Relaxed structures from a DFT study of interstitial Mg in Al4Sb3As (P-43m)

They can include metastable forms and reference structures, such as a clean host or a free molecule. Learned potentials proposed many of the starting structures, and made any amorphous part.

A periodic cell (Al24As6MgSb18, charge +2), relaxed in r2SCAN+rVV10:
49
Lattice="-6.0351 -6.0351 6.0351 -6.0351 6.0351 6.0351 -6.0351 0 -12.0703" pbc="T T T"
Al -7.517 1.458 -7.492
As -5.993 0.061 -6.097
Sb -9.078 -2.994 -6.048
Sb -9.066 3.028 -6.032
Al -10.736 -4.66 -4.693
Al -7.41 -1.357 -4.683
Al -10.659 1.451 -4.622
Al -4.596 1.465 -4.583
Sb -12.092 -2.997 -3.033
Mg -9.069 -3.015 -3.024
Sb -6.037 -3.001 -3.016
Sb -9.063 0.012 -3.033
Sb -3.034 -0.001 -3.044
Sb -12.077 3.028 -3.037
Sb -6.051 3.027 -3.018
Al -13.532 1.467 -1.473
Al -10.633 4.579 -1.461
Al -10.717 -1.35 -1.373
Al -4.597 -1.405 -1.432
Al -7.471 1.448 -1.435
Sb -9.049 -2.994 -0.007
As -6.029 0.027 0
As -12.133 0.066 0.043
Sb -9.059 3.026 -0.022
Al -13.524 -1.455 1.441
Al -1.486 -1.465 1.437
Al -7.456 -1.407 1.438
Al -10.61 1.462 1.44
Al -4.587 1.464 1.449
Al -7.496 4.569 1.453
Sb -6.047 -3.007 3.008
Sb -15.098 0.019 3.005
Sb -9.066 -0.003 3.001
Sb -3.025 -0.001 3.009
Sb -6.046 3.013 3.009
Al -7.516 -4.565 4.556
Al -10.604 -1.464 4.579
Al -4.632 -1.404 4.577
Al -7.506 1.463 4.564
Al -4.59 4.573 4.561
Al -13.429 1.371 4.674
Sb -9.049 -3.015 6.043
As -6.062 0.028 6.013
Sb -9.078 3.02 6.007
As -6.107 5.988 5.966
As -12.021 -0.049 6.084
Al -7.494 -1.405 7.447
Al -10.613 1.472 7.492
Sb -9.057 0.003 9.054

A periodic cell (Al24As6MgSb18), relaxed in r2SCAN+rVV10:
49
Lattice="-6.0351 -6.0351 6.0351 -6.0351 6.0351 6.0351 -6.0351 0 -12.0703" pbc="T T T"
Sb -9.035 -0.025 -9.043
Al -7.474 1.51 -7.532
As -5.952 0.152 -6.132
Sb -9.1 -2.986 -5.986
Sb -9.033 3.017 -6.014
Al -10.772 -4.717 -4.727
Al -7.354 -1.326 -4.724
Al -13.491 -1.419 -4.598
Al -10.619 1.445 -4.579
Sb -3.048 -0.01 -3.059
Sb -12.017 -2.988 -3.044
Mg -9.054 -3.022 -3.018
Sb -6.085 -2.988 -2.99
Sb -15.051 -0.012 -2.977
Sb -9.055 -0.033 -3.011
Sb -12.068 3.029 -3.015
Al -7.482 1.447 -1.451
Al -10.613 4.614 -1.463
Al -4.609 -1.417 -1.437
Al -13.548 1.525 -1.413
Al -10.753 -1.33 -1.299
Sb -9.002 -2.988 -0.047
As -6.02 0.029 0.001
Sb -9.066 3.019 -0.016
As -12.157 0.157 0.106
Al -10.589 -4.509 1.417
Al -7.445 -1.423 1.438
Al -13.525 -1.421 1.468
Al -4.563 1.425 1.453
Al -10.627 1.509 1.501
Al -7.488 4.519 1.491
Sb -12.07 -3.005 3.017
Sb -6.037 -3.036 3.018
Sb -9.065 -0.027 3.01
Sb -15.089 0.051 3.019
Sb -6.037 2.949 3.023
Al -4.574 4.516 4.546
Al -7.495 -4.644 4.551
Al -10.556 -1.52 4.614
Al -4.621 -1.423 4.597
Al -7.51 1.426 4.592
Al -13.367 1.317 4.731
As -6.128 5.868 5.92
As -6.045 0.028 6.035
Sb -9.119 2.978 6.019
Sb -8.987 -3.064 6.061
As -11.967 -0.166 6.149
Al -10.606 1.392 7.525
Al -7.54 4.519 7.46

A periodic cell (Al24As6MgSb18, charge +1, atomic moments summing to 0.3 μB), relaxed in r2SCAN+rVV10:
49
Lattice="-6.0351 -6.0351 6.0351 -6.0351 6.0351 6.0351 -6.0351 0 -12.0703" pbc="T T T"
Al -7.502 1.49 -7.517
As -5.982 0.109 -6.118
Sb -9.093 -2.989 -6.028
Sb -9.058 3.029 -6.03
Al -10.753 -4.681 -4.71
Al -7.391 -1.342 -4.706
Al -10.646 1.454 -4.606
Al -4.584 1.498 -4.604
Sb -3.045 0.002 -3.055
Sb -12.066 -2.989 -3.045
Mg -9.066 -3.013 -3.026
Sb -6.062 -2.989 -3.012
Sb -15.081 0.001 -3.005
Sb -9.064 0 -3.027
Sb -12.079 3.035 -3.031
Al -13.543 1.498 -1.451
Al -10.629 4.601 -1.466
Al -4.606 -1.404 -1.44
Al -7.481 1.454 -1.447
Al -10.737 -1.339 -1.349
Sb -9.036 -2.987 -0.027
As -6.031 0.033 -0.004
Sb -9.068 3.03 -0.024
As -12.147 0.11 0.064
Al -13.531 -1.436 1.447
Al -7.459 -1.408 1.434
Al -4.583 1.452 1.446
Al -10.624 1.489 1.46
Al -7.498 4.554 1.465
Sb -12.086 -3.001 3.011
Sb -6.047 -3.015 3.008
Sb -15.099 0.035 3.007
Sb -9.071 -0.005 3.001
Sb -3.018 -0.004 3.01
Sb -6.048 2.99 3.009
Al -4.591 4.553 4.548
Al -7.511 -4.595 4.551
Al -10.589 -1.482 4.589
Al -4.63 -1.408 4.579
Al -7.511 1.452 4.572
Al -13.409 1.355 4.691
As -6.119 5.939 5.941
Sb -9.028 -3.031 6.046
As -6.058 0.033 6.018
Sb -9.103 3.006 6.007
As -12.005 -0.096 6.105
Al -7.483 -1.405 7.453
Al -10.617 1.44 7.5
Al -7.535 4.554 7.46

A periodic cell (Al24As6MgSb18), relaxed in r2SCAN+rVV10:
49
Lattice="-6.0351 -6.0351 6.0351 -6.0351 6.0351 6.0351 -6.0351 0 -12.0703" pbc="T T T"
Al -7.467 -1.397 -10.582
Al -10.598 -1.452 -7.429
Al -7.528 1.481 -7.447
As -12.078 -5.962 -5.978
Sb -9.034 -3.002 -5.98
As -6.069 0.076 -5.997
Sb -9.116 3.029 -5.996
As -12.013 -0.065 -5.921
Al -7.483 -1.388 -4.562
Al -4.589 1.496 -4.558
Al -10.62 -4.552 -4.533
Al -13.541 -1.454 -4.527
Al -10.628 1.448 -4.509
Sb -12.093 -3.018 -2.973
Sb -6.029 -2.988 -3.038
Sb -2.991 0.046 -3.017
Sb -12.086 3.042 -2.962
Sb -9.043 0.034 -2.944
Al -16.686 -1.369 -1.37
Al -10.638 -1.447 -1.439
Al -13.553 1.45 -1.43
Al -7.545 1.561 -1.367
Al -10.679 4.661 -1.396
Mg -4.77 -1.218 -1.212
Sb -9.052 -2.961 0.036
As -12.154 -0.068 -0.039
Sb -9.11 3.119 0.076
As -6.219 0.248 0.22
Al -10.736 1.39 1.378
Al -7.387 4.739 1.385
Al -13.567 -1.458 1.48
Al -7.529 -1.372 1.522
Al -4.63 1.556 1.553
Sb -6.042 -2.957 3.046
Sb -3.049 0.027 3.049
Sb -12.083 -2.98 3.066
Sb -15.097 0.022 3.067
Sb -9.094 0.072 3.076
Al -9.145 3.15 3.125
Sb -6.087 3.111 3.11
Al -7.483 -4.539 4.616
Al -10.64 -1.395 4.622
Al -13.521 1.526 4.583
Al -7.394 1.385 4.718
As -12.015 0.144 6
Sb -9.085 -2.983 6.065
Sb -8.996 3.042 6.065
Al -10.604 1.534 7.501
Sb -9.092 0.025 9.072

A periodic cell (Al48As12MgSb36, charge +2), relaxed in r2SCAN+rVV10:
97
Lattice="6.0351 12.0703 6.0351 6.0351 6.0351 -12.0703 -6.0351 12.0703 -6.0351" pbc="T T T"
Sb 0.001 15.093 -15.087
Mg 3.015 21.123 -15.088
Al 1.419 16.655 -13.493
As 0 12.075 -12.071
Sb 3.014 15.094 -12.073
As -0.013 18.099 -12.057
Sb 3.02 21.129 -12.061
Al 4.575 10.649 -10.652
Al 1.442 13.517 -10.628
Al -1.468 16.642 -10.621
Al 4.579 16.635 -10.602
Al 1.424 19.534 -10.616
Al 4.614 22.722 -10.609
Sb 6.024 9.056 -9.054
Sb 3.016 12.071 -9.056
Sb -0.005 15.088 -9.054
Sb 3.032 18.122 -9.059
Sb 3.02 24.143 -9.051
Sb 6.044 15.084 -9.038
Sb 6.033 21.127 -9.049
Al 4.575 7.458 -7.464
Al 1.449 10.607 -7.503
Al -1.429 13.493 -7.495
Al 4.558 13.54 -7.491
Al 1.467 16.65 -7.512
Al 7.481 16.67 -7.477
Al 4.59 19.564 -7.473
Al 1.455 22.702 -7.474
Al 7.479 22.703 -7.479
Al 4.592 25.591 -7.481
Al 7.393 10.713 -7.396
As 0.055 18.16 -6.09
As -0.002 6.04 -6.035
Sb -3.017 9.058 -6.033
Sb 3.016 9.053 -6.04
As 0.013 12.064 -6.048
As 5.98 12.125 -5.979
Sb -3.02 15.091 -6.047
Sb 3.012 15.108 -6.022
Sb 9.042 15.082 -6.045
As 6.034 18.11 -6.034
Sb 3.026 21.139 -6.032
Sb 9.045 21.125 -6.033
Al -4.677 13.434 -4.676
Al -1.362 16.747 -4.677
Al 1.442 7.482 -4.593
Al -1.423 10.62 -4.615
Al 4.558 10.615 -4.568
Al 1.454 13.499 -4.611
Al 7.495 13.542 -4.558
Al 10.599 16.636 -4.575
Al 4.596 16.667 -4.581
Al 1.476 19.577 -4.575
Al 7.476 19.558 -4.586
Al 4.593 22.706 -4.586
Sb 3.014 6.036 -3.019
Sb -0.002 9.059 -3.021
Sb 6.048 9.072 -3.023
Sb -3.018 12.065 -3.017
Sb 3.012 12.086 -3.003
Sb 0.009 15.093 -3.016
Sb 6.037 15.104 -3.009
Sb 3.02 18.108 -3.016
Sb 9.049 18.111 -3.025
Sb -0.009 21.117 -3.028
Sb 6.023 21.12 -3.024
Sb 3.009 24.146 -3.021
Al 1.418 4.614 -1.46
Al -1.467 7.494 -1.467
Al 4.579 7.504 -1.477
Al 1.468 10.6 -1.456
Al 1.46 22.671 -1.47
Al -1.36 13.434 -1.36
Al 4.598 13.528 -1.444
Al 1.461 16.687 -1.422
Al 7.484 16.67 -1.441
Al -1.424 19.563 -1.423
Al 4.589 19.556 -1.442
As -0.013 6.052 -0.013
Sb 3.032 9.049 0.009
As 6.036 12.074 -0.001
Sb 3.02 15.092 -0.002
Sb 9.046 15.085 -0.012
As 0.011 18.119 0.011
As 0.055 12.022 0.055
Al 1.423 7.492 1.423
Al 4.593 10.635 1.446
Al 7.483 13.523 1.441
Al 4.59 16.667 1.444
Al 1.472 13.541 1.472
Al 1.461 19.566 1.462
Sb 3.017 6.047 3.018
Sb 3.018 12.066 3.019
Sb 6.037 15.09 3.01
Sb 3.014 18.099 3.014
Al 4.566 13.542 4.566
As 5.981 12.019 5.981

A periodic cell (Al48As12MgSb36), relaxed in r2SCAN+rVV10:
97
Lattice="6.0351 12.0703 6.0351 6.0351 6.0351 -12.0703 -6.0351 12.0703 -6.0351" pbc="T T T"
Al 1.447 19.583 -16.644
Sb 3.014 12.081 -15.079
Sb 0 15.121 -15.073
Sb 3.014 18.134 -15.073
Al 4.562 13.539 -13.525
Al 1.446 16.686 -13.505
Al 4.582 19.585 -13.511
As 6.039 6.064 -12.06
As 5.966 12.011 -12.136
As -0.001 12.095 -12.06
Sb 3.013 15.116 -12.06
As 0.005 18.14 -12.062
As 6.033 18.132 -12.068
Sb 3.017 21.154 -12.056
As 6.094 24.093 -11.977
Al 4.548 10.61 -10.627
Al 1.448 13.541 -10.611
Al -1.435 16.699 -10.61
Al 4.597 16.676 -10.621
Al 1.456 19.573 -10.61
Al 4.602 22.679 -10.58
Al 7.496 25.616 -10.584
Sb 3.013 6.065 -9.061
Sb 6.046 15.071 -9.087
Sb 3.037 24.17 -9.063
Sb -0.018 9.136 -8.986
Sb 6.03 9.084 -9.047
Sb -3.025 12.112 -9.039
Sb 3.013 12.086 -9.043
Sb 0.002 15.114 -9.044
Al 8.975 15.197 -8.971
Sb 3.033 18.129 -9.037
Sb 6.041 21.11 -9.017
Al 4.586 7.505 -7.482
Al 7.48 10.649 -7.473
Al 4.595 13.534 -7.485
Al -1.45 13.553 -7.466
Al 1.453 16.682 -7.477
Al 1.454 22.749 -7.511
Al 7.478 22.71 -7.47
Al 4.591 25.616 -7.475
Al 1.443 10.681 -7.437
Al 4.521 19.632 -7.428
Mg 7.301 16.867 -7.293
Sb 3.04 3.071 -6.036
As -0.002 6.062 -6.028
Sb -3.027 9.085 -6.014
Sb 3.016 9.076 -6.03
As -0.008 12.118 -6
As 6.034 12.089 -6.027
Sb -3.025 15.121 -6.025
Sb 3.031 15.12 -6.031
Sb 9.097 15.077 -6.042
As 0.002 18.129 -6.028
Sb 9.023 21.11 -6.033
Sb 2.962 21.206 -6.008
As 5.844 18.313 -5.837
Al 1.445 7.51 -4.58
Al 4.583 10.643 -4.581
Al -1.451 10.654 -4.569
Al 7.495 13.538 -4.598
Al 1.454 13.56 -4.574
Al -1.443 16.684 -4.584
Al 10.629 16.679 -4.588
Al 1.437 19.581 -4.578
Al 4.58 22.735 -4.568
Al 4.517 16.725 -4.525
Al 7.436 19.633 -4.51
Sb 6.049 15.146 -3.05
Sb 3.015 6.064 -3.007
Sb -0.003 9.075 -3.004
Sb 6.038 9.082 -3.012
Sb 3.019 12.097 -3.009
Sb 0.001 15.123 -3.003
Sb 2.956 18.145 -2.951
Sb -0.025 21.152 -3.008
Al 1.443 4.583 -1.474
Al 4.604 13.58 -1.487
Al 4.594 7.507 -1.442
Al 1.444 10.652 -1.439
Al 1.448 16.653 -1.4
Al 7.486 16.693 -1.446
Al -1.356 19.481 -1.359
Al 4.576 19.588 -1.427
Al 1.446 22.725 -1.436
As 6.106 12.181 -0.08
Sb 3.021 9.076 0.023
Sb 3.036 15.095 0.006
Al 1.366 7.409 1.357
Al 4.689 10.736 1.35
Al 1.457 13.529 1.448
Al 7.514 13.572 1.437
Al 4.588 16.681 1.452
Sb 3.019 6.076 3.02
Sb 3.061 12.08 2.979
Sb 6.033 15.096 3.005
Al 4.592 13.53 4.586

A periodic cell (Al48As12MgSb36, charge +1, atomic moments summing to 0.3 μB), relaxed in r2SCAN+rVV10:
97
Lattice="6.0351 12.0703 6.0351 6.0351 6.0351 -12.0703 -6.0351 12.0703 -6.0351" pbc="T T T"
Sb 0.003 15.092 -15.088
Al 1.435 16.662 -13.506
Sb 3.02 9.051 -12.069
As 0.009 12.074 -12.073
Sb 3.016 15.094 -12.07
As -0.005 18.103 -12.064
Sb 3.02 21.127 -12.084
Al 4.587 10.636 -10.637
Al 1.448 13.517 -10.626
Al -1.458 16.649 -10.623
Al 4.598 16.619 -10.599
Al 1.439 19.547 -10.626
Al 4.602 22.707 -10.621
Sb 6.046 9.053 -9.053
Sb 3.02 12.07 -9.054
Sb -0.001 15.089 -9.055
Sb 3.046 18.118 -9.077
Sb 6.038 21.126 -9.055
Sb 3.022 24.144 -9.055
Sb 6.043 15.066 -9.028
Al 4.584 7.471 -7.475
Al 1.449 10.614 -7.494
Al -1.439 13.506 -7.487
Al 4.547 13.543 -7.471
Al 1.477 16.665 -7.529
Al 7.48 16.66 -7.478
Al 4.594 19.561 -7.48
Al 1.455 22.703 -7.48
Al 7.486 22.695 -7.482
Al 4.595 25.588 -7.483
Al 7.376 10.73 -7.378
As 0.085 18.181 -6.125
As -0.001 6.039 -6.028
Sb -3.015 9.057 -6.034
Sb 3.017 9.053 -6.037
As 0.007 12.068 -6.042
As 5.948 12.146 -5.95
Sb -3.018 15.088 -6.026
Sb 2.998 15.117 -6.025
Sb 9.029 15.063 -6.044
As 6.036 18.108 -6.034
Sb 3.04 21.148 -6.039
Al -4.693 13.413 -4.694
Al -1.342 16.765 -4.696
Al 1.445 7.482 -4.588
Al -1.435 10.627 -4.601
Al 4.543 10.63 -4.56
Al 1.444 13.512 -4.597
Al 10.589 16.617 -4.588
Al 4.591 16.667 -4.582
Al 1.488 19.577 -4.599
Al 7.483 19.555 -4.586
Al 4.602 22.709 -4.584
Al 7.473 13.542 -4.547
Sb 0.003 3.016 -3.018
Sb 3.018 6.034 -3.017
Sb 0.001 9.06 -3.02
Sb 6.047 9.082 -3.039
Sb -3.017 12.085 -3.018
Sb 2.994 12.082 -2.991
Mg -3.019 15.089 -3.019
Sb -0.014 15.092 -3.017
Sb 6.033 15.114 -2.997
Sb -3.016 18.092 -3.017
Sb 3.016 18.109 -3.016
Sb 9.056 18.105 -3.026
Sb -0.007 21.098 -3.043
Sb 6.029 21.119 -3.02
Sb 3.012 24.14 -3.016
Al -1.458 7.493 -1.459
Al 4.599 7.508 -1.49
Al 1.449 22.652 -1.483
Al 1.434 4.601 -1.449
Al 1.473 10.585 -1.437
Al 4.592 13.525 -1.443
Al 1.45 16.672 -1.436
Al 7.488 16.675 -1.435
Al -1.435 19.551 -1.437
Al 4.589 19.552 -1.442
Al -1.344 13.416 -1.345
As -0.007 6.045 -0.008
Sb 3.044 9.03 0.007
As 6.038 12.073 -0.001
Sb 3.017 15.091 -0.001
Sb 9.052 15.085 -0.008
As 0.009 18.113 0.007
As 0.077 11.992 0.077
Al 1.438 7.481 1.437
Al 4.594 10.625 1.444
Al 7.486 13.52 1.446
Al 4.59 16.66 1.448
Al 1.475 13.525 1.473
Al 1.459 19.561 1.456
Sb 3.018 12.056 3.016
Sb 3.019 18.101 3.017
Al 4.564 13.521 4.562
As 5.959 11.983 5.957

A periodic cell (Al24As6MgSb18, charge +1, atomic moments summing to 0.4 μB), relaxed in r2SCAN+rVV10 with forces of up to 0.11 eV/Å left:
49
Lattice="-6.0351 -6.0351 6.0351 -6.0351 6.0351 6.0351 -6.0351 0 -12.0703" pbc="T T T"
Al -7.466 -1.384 -10.593
Al -7.529 1.493 -7.459
Al -10.594 -1.454 -7.438
As -12.071 -5.957 -5.974
Sb -9.032 -2.994 -5.972
As -6.075 0.079 -6.006
Sb -9.103 3.042 -6.002
As -12.007 -0.05 -5.937
Al -7.477 -1.376 -4.563
Al -4.605 1.484 -4.567
Al -10.618 -4.541 -4.526
Al -13.538 -1.441 -4.536
Al -10.62 1.47 -4.515
Sb -12.092 -3.002 -2.978
Sb -2.993 0.03 -3.018
Sb -12.089 3.051 -2.971
Sb -9.043 0.037 -2.945
Al -10.628 -1.45 -1.437
Al -16.681 -1.36 -1.365
Al -13.551 1.47 -1.429
Al -7.54 1.551 -1.374
Al -10.686 4.671 -1.4
Mg -4.785 -1.226 -1.215
As -12.14 -0.053 -0.04
Sb -9.05 -2.966 0.051
Sb -9.12 3.113 0.077
As -6.22 0.237 0.218
Al -10.736 1.383 1.377
Al -7.404 4.723 1.399
Al -13.559 -1.445 1.481
Al -7.528 -1.37 1.526
Al -4.622 1.546 1.54
Sb -6.052 -2.963 3.049
Sb -3.049 0.029 3.043
Sb -12.062 3.025 2.993
Sb -12.083 -2.981 3.058
Sb -15.094 0.027 3.07
Sb -9.096 0.084 3.084
Sb -6.08 3.11 3.108
Al -9.171 3.164 3.156
Al -7.478 -4.551 4.63
Al -10.642 -1.407 4.623
Al -13.527 1.506 4.609
Al -7.382 1.382 4.717
As -12.027 0.104 6.014
Sb -9.079 -2.981 6.064
Sb -8.993 3.024 6.051
Al -10.622 1.513 7.508
Sb -9.086 0.03 9.072

A periodic cell (Al24As6MgSb18, charge +1, atomic moments summing to 0.3 μB), relaxed in r2SCAN+rVV10:
49
Lattice="-6.0351 -6.0351 6.0351 -6.0351 6.0351 6.0351 -6.0351 0 -12.0703" pbc="T T T"
Al -7.459 -1.408 -10.636
Al -10.589 -1.482 -7.482
Al -7.511 1.452 -7.498
As -6.058 0.033 -6.053
Sb -9.103 3.006 -6.063
Sb -9.028 -3.031 -6.024
As -12.005 -0.096 -5.965
Al -10.618 -4.583 -4.589
Al -13.533 -1.481 -4.57
Al -7.483 -1.405 -4.617
Al -10.617 1.44 -4.57
Al -4.61 1.454 -4.606
Sb -12.084 -3.045 -3.026
Sb -6.031 -2.989 -3.045
Sb -9.046 0.001 -3.005
Sb -3.029 0 -3.027
Sb -12.083 3.021 -3.027
Al -10.626 -1.482 -1.487
Al -13.546 1.44 -1.484
Al -7.508 1.498 -1.451
Al -10.665 4.627 -1.456
Al -4.702 -1.339 -1.349
As -12.154 -0.096 -0.094
Sb -9.058 -3.006 0.005
Sb -9.093 3.046 0.007
As -6.112 0.11 0.064
Al -10.754 1.354 1.325
Al -7.391 4.694 1.329
Al -13.57 -1.481 1.424
Al -7.496 -1.436 1.447
Al -4.589 1.489 1.46
Sb -12.079 -3 3.004
Sb -6.05 -3.001 3.011
Sb -15.089 -0.005 3.01
Sb -9.063 0.035 3.007
Sb -3.036 -0.005 3.001
Mg -9.066 3.022 3.009
Sb -6.062 3.046 3.024
Al -7.481 -4.581 4.588
Al -10.629 -1.434 4.569
Al -13.537 1.49 4.554
Al -7.374 1.355 4.691
As -6.031 -6.002 6.031
Sb -9.068 -3.005 6.011
As -12.017 0.109 5.952
Sb -9.036 3.048 6.008
Al -10.619 1.498 7.466
Sb -9.08 0.002 9.015
Al -10.642 -1.404 10.63

A periodic cell (Al24As6MgSb18, charge +2), relaxed in HSE06:
49
Lattice="-6.0351 -6.0351 6.0351 -6.0351 6.0351 6.0351 -6.0351 0 -12.0703" pbc="T T T"
Al -7.52 1.461 -7.495
As -5.993 0.061 -6.097
Sb -9.078 -2.994 -6.048
Sb -9.066 3.029 -6.032
Al -10.732 -4.658 -4.689
Al -7.414 -1.36 -4.679
Al -10.655 1.453 -4.619
Al -4.592 1.468 -4.579
Sb -12.091 -2.997 -3.033
Mg -9.069 -3.015 -3.024
Sb -6.037 -3.001 -3.016
Sb -9.063 0.013 -3.033
Sb -3.034 -0.001 -3.044
Sb -12.077 3.028 -3.037
Sb -6.051 3.027 -3.018
Al -13.536 1.47 -1.477
Al -10.629 4.576 -1.465
Al -10.714 -1.353 -1.376
Al -4.593 -1.408 -1.436
Al -7.474 1.45 -1.439
Sb -9.049 -2.994 -0.007
As -6.029 0.027 0
As -12.133 0.066 0.043
Sb -9.059 3.027 -0.022
Al -13.527 -1.458 1.444
Al -1.489 -1.468 1.441
Al -7.459 -1.41 1.442
Al -10.606 1.465 1.444
Al -4.584 1.467 1.453
Al -7.5 4.566 1.457
Sb -6.047 -3.007 3.008
Sb -15.098 0.02 3.005
Sb -9.066 -0.002 3.002
Sb -3.025 0 3.009
Sb -6.046 3.013 3.009
Al -7.52 -4.562 4.553
Al -10.6 -1.467 4.575
Al -4.628 -1.407 4.573
Al -7.509 1.465 4.561
Al -4.587 4.57 4.558
Al -13.433 1.374 4.671
Sb -9.049 -3.015 6.043
As -6.063 0.028 6.013
Sb -9.078 3.02 6.007
As -6.107 5.988 5.966
As -12.021 -0.049 6.084
Al -7.497 -1.408 7.45
Al -10.61 1.475 7.496
Sb -9.057 0.003 9.054

A periodic cell (Al24As6MgSb18, charge +1, net moment 1 μB), relaxed in HSE06:
49
Lattice="-6.0351 -6.0351 6.0351 -6.0351 6.0351 6.0351 -6.0351 0 -12.0703" pbc="T T T"
Al -7.506 1.492 -7.52
As -5.982 0.109 -6.118
Sb -9.093 -2.988 -6.028
Sb -9.058 3.029 -6.031
Al -10.75 -4.678 -4.706
Al -7.394 -1.345 -4.702
Al -10.642 1.457 -4.603
Al -4.581 1.501 -4.601
Sb -3.045 0.003 -3.055
Sb -12.066 -2.989 -3.045
Mg -9.066 -3.013 -3.026
Sb -6.062 -2.989 -3.011
Sb -15.081 0.002 -3.005
Sb -9.064 0 -3.027
Sb -12.079 3.035 -3.031
Al -13.547 1.5 -1.455
Al -7.484 1.456 -1.451
Al -10.625 4.598 -1.47
Al -4.603 -1.407 -1.444
Al -10.733 -1.343 -1.353
Sb -9.036 -2.987 -0.027
As -6.031 0.033 -0.004
Sb -9.068 3.03 -0.024
As -12.147 0.11 0.064
Al -7.462 -1.411 1.437
Al -4.58 1.455 1.449
Al -13.535 -1.439 1.45
Al -10.621 1.492 1.464
Al -7.501 4.551 1.469
Sb -12.085 -3.001 3.011
Sb -6.047 -3.015 3.008
Sb -15.099 0.035 3.007
Sb -9.071 -0.004 3.001
Sb -3.019 -0.004 3.01
Sb -6.048 2.99 3.009
Al -7.514 -4.593 4.547
Al -4.588 4.55 4.545
Al -10.585 -1.485 4.585
Al -4.626 -1.411 4.576
Al -7.515 1.455 4.569
Al -13.412 1.358 4.688
As -6.119 5.939 5.941
Sb -9.028 -3.03 6.046
As -6.058 0.033 6.018
Sb -9.103 3.007 6.007
As -12.005 -0.096 6.106
Al -7.486 -1.408 7.457
Al -10.613 1.442 7.504
Al -7.538 4.551 7.463

A periodic cell (Al24As6MgSb18), relaxed in HSE06 with forces of up to 0.11 eV/Å left:
49
Lattice="-6.0351 -6.0351 6.0351 -6.0351 6.0351 6.0351 -6.0351 0 -12.0703" pbc="T T T"
Al -7.471 -1.4 -10.578
Al -7.532 1.483 -7.451
Al -10.595 -1.455 -7.433
As -12.078 -5.962 -5.978
Sb -9.034 -3.002 -5.98
As -6.069 0.076 -5.997
Sb -9.116 3.03 -5.997
As -12.013 -0.065 -5.922
Al -7.486 -1.391 -4.558
Al -4.585 1.498 -4.554
Al -10.617 -4.55 -4.529
Al -13.544 -1.457 -4.524
Al -10.625 1.451 -4.506
Sb -12.093 -3.018 -2.973
Sb -6.029 -2.988 -3.038
Sb -2.991 0.047 -3.017
Sb -12.086 3.042 -2.962
Sb -9.043 0.034 -2.943
Al -7.489 -4.507 -1.456
Al -10.635 -1.45 -1.443
Al -16.682 -1.372 -1.373
Al -13.556 1.453 -1.434
Al -7.548 1.563 -1.37
Al -10.675 4.658 -1.4
Mg -4.77 -1.218 -1.212
Sb -9.051 -2.96 0.036
As -12.154 -0.068 -0.039
Sb -9.11 3.119 0.076
As -6.219 0.248 0.22
Al -10.732 1.392 1.382
Al -7.391 4.736 1.389
Al -13.57 -1.461 1.484
Al -7.532 -1.375 1.526
Al -4.626 1.559 1.557
Sb -6.042 -2.957 3.046
Sb -3.049 0.028 3.049
Sb -12.083 -2.98 3.066
Sb -15.097 0.022 3.067
Sb -9.094 0.073 3.076
Al -9.142 3.146 3.121
Sb -6.086 3.111 3.11
Al -7.487 -4.537 4.612
Al -10.636 -1.398 4.619
Al -7.397 1.387 4.715
As -12.015 0.144 6
Sb -9.085 -2.982 6.065
Sb -8.996 3.043 6.065
Al -10.601 1.536 7.504
Sb -9.092 0.025 9.072

A periodic cell (Al24As6MgSb18, charge +2), relaxed in DD-RSH-CAM:
49
Lattice="-6.0351 -6.0351 6.0351 -6.0351 6.0351 6.0351 -6.0351 0 -12.0703" pbc="T T T"
Al -7.519 1.46 -7.494
As -5.993 0.061 -6.097
Sb -9.078 -2.994 -6.048
Sb -9.066 3.029 -6.032
Al -10.733 -4.659 -4.69
Al -7.413 -1.36 -4.68
Al -10.656 1.452 -4.62
Al -4.593 1.467 -4.58
Sb -12.091 -2.996 -3.033
Mg -9.069 -3.015 -3.024
Sb -6.037 -3.001 -3.016
Sb -9.063 0.013 -3.033
Sb -3.034 -0.001 -3.044
Sb -12.077 3.028 -3.037
Sb -6.051 3.027 -3.018
Al -13.535 1.469 -1.476
Al -10.63 4.577 -1.464
Al -10.715 -1.352 -1.375
Al -4.594 -1.408 -1.435
Al -7.474 1.45 -1.438
Sb -9.049 -2.994 -0.007
As -6.029 0.027 0
As -12.133 0.066 0.043
Sb -9.059 3.027 -0.022
Al -13.526 -1.458 1.443
Al -1.488 -1.467 1.44
Al -7.459 -1.409 1.441
Al -10.607 1.464 1.443
Al -4.585 1.466 1.452
Al -7.499 4.567 1.456
Sb -6.047 -3.007 3.008
Sb -15.098 0.02 3.005
Sb -9.066 -0.002 3.002
Sb -3.025 0 3.009
Sb -6.045 3.014 3.009
Al -7.519 -4.563 4.553
Al -10.601 -1.466 4.576
Al -4.629 -1.406 4.574
Al -7.509 1.464 4.562
Al -4.588 4.571 4.559
Al -13.432 1.373 4.671
Sb -9.049 -3.015 6.043
As -6.063 0.028 6.013
Sb -9.078 3.02 6.007
As -6.107 5.988 5.966
As -12.021 -0.049 6.084
Al -7.496 -1.407 7.449
Al -10.611 1.474 7.495
Sb -9.057 0.003 9.054
